* Ti3VCN3 in R3m, O substituting for N (site 2 of 3), 1 in 12: DFT (PBEsol) D(E) averaged from about 0.4 eV below to about 0.4 eV above E_F 0.399 states/eV per atom
* CaZnGe in P-6m2, neutral Zn-site vacancy (site 1 of 2), 36-atom cell: hybrid DFT (HSE06) (remark: doubtful: the average over energy may be far from the value at the Fermi level itself, and can even change the other way) D(E) averaged from about 0.4 eV below to about 0.4 eV above E_F 0.193 states/eV per atom